Computed values

formula	case	functional	d(Sc–O) for the 6 closest O atoms [Å]	radial force constant kr between Sc and each of its 6 nearest O neighbours [eV/Å²]
MgO (magnesium monoxide)	Sc_{Mg} defect, charge +1	HSE	2.09	3.9